| Formula | Space group | Case | Method | Remark | Result |
|---|---|---|---|---|---|
| α-alumina | - | interstitial H atom paired with Al-site Zn, charge state 0, C1 symmetry | HSE06 at r2SCAN's lattice | - | bond length H-O (at the defect) 0.987 Å; distance H···O (to the nearest acceptor that the defect's H faces) 1.746 Å |
| m-hafnium oxide | - | O self-interstitial paired with an interstitial H atom, charge state -1, C1 symmetry | RPBE at r2SCAN's lattice | - | bond length H-O (at the defect) 0.972 Å; distance H···O (to the nearest acceptor that the defect's H faces) 1.94 Å |
| monoclinic zirconia | #14 | interstitial H atom paired with an interstitial F atom, charge state +1, C1 symmetry | RPBE at r2SCAN's lattice | - | bond length H-O (at the defect) 0.976 Å; distance H···O (to the nearest acceptor that the defect's H faces) 1.893 Å; bond length F-O (the shortest at the defect) 2.202 Å |
| monoclinic gallium oxide | - | interstitial H atom paired with Ga-site Al, q = +1, 6-coordinate Ga site, point group Cs | DFT (r2SCAN) | - | bond length H-O (at the defect) 0.973 Å; distance H···O (to the nearest acceptor that the defect's H faces) 2.2 Å; mean distance from Al to 3 O neighbours (for the defect's Al) 1.888 Å; net spin moment 0 μB |
| zincite (zinc oxide) | - | interstitial H atom paired with Zn-site Cu, Cs-symmetric defect, net charge +1 | PBEsol at r2SCAN's lattice | - | bond length H-O (at the defect) 0.989 Å; distance H···O (to the nearest acceptor that the defect's H faces) 2.505 Å |
| ordered Hf0.5Zr0.5O2 | #7 | interstitial H atom paired with Hf-site Sc, C1-symmetric defect in the +1 charge state, polar orthorhombic host with alternating hafnium and zirconium (001) planes | PBEsol at r2SCAN's lattice | - | bond length H-O (at the defect) 0.995 Å; distance H···O (to the nearest acceptor that the defect's H faces) 1.82 Å |
| CaF2 | Fm-3m | O on F's site next to interstitial H, charge 0, C3v symmetry | DFT (r2SCAN) | - | bond length H-O (at the defect) 0.963 Å; distance H···F (to the nearest acceptor that the defect's H faces) 2.307 Å; net spin moment 0 μB |
| rhombohedral perovskite lanthanum aluminate | - | interstitial H atom, charge state +1, C1 symmetry | RPBE at r2SCAN's lattice | - | bond length H-O (at the defect) 0.988 Å; distance H···O (to the nearest acceptor that the defect's H faces) 1.739 Å |
| hafnium silicate (HfSiO4) | #141 | interstitial H atom paired with a vacant Hf site, charge state -1, C1 symmetry | PBEsol at r2SCAN's lattice | further local modes may be missing | bond length H-O (at the defect) 0.996 Å; distance H···O (to the nearest acceptor that the defect's H faces) 2.051 Å; bond length O-O (at the defect) 1.476 Å |
| tetragonal rutile tin dioxide | - | interstitial H atom paired with Sn-site In, charge state 0, C1 symmetry | HSE06 at r2SCAN's lattice | - | bond length H-O (at the defect) 0.978 Å; distance H···O (to the nearest acceptor that the defect's H faces) 2.093 Å |
| InGaZnO4 | P2/m | Al on Ga's site next to interstitial H, Ga and Zn ordered in rows, charge +1, C1 but nearly Cs symmetry | PBEsol at r2SCAN's lattice | - | bond length H-O (at the defect) 0.986 Å; distance H···O (to the nearest acceptor that the defect's H faces) 2.078 Å; mean distance from Al to 3 O neighbours (for the defect's Al) 1.827 Å |
| cubic Y2O3 | Ia-3 | Al on Y's site next to interstitial H, charge +1, C1 symmetry | HSE06 at r2SCAN's lattice | the structure may be metastable in r2SCAN | bond length H-O (at the defect) 0.980 Å; distance H···O (to the nearest acceptor that the defect's H faces) 1.842 Å; mean distance from Al to 4 O neighbours (for the defect's Al) 1.836 Å |